- trigonal Ti2Co3Ga [P-3m1]: WC (remark: doubtful: it includes the strain energy of another functional's geometry) formation energy -0.50 eV/atom